DFT results

r2SCAN gives CrFe2Mn (space group No. 99) a mean Bader basin volume (Cr) of 12.1 Å³, a mean Bader basin volume (Mn) of 12.6 Å³ and a mean Bader basin volume (Fe) of 12.6 Å³.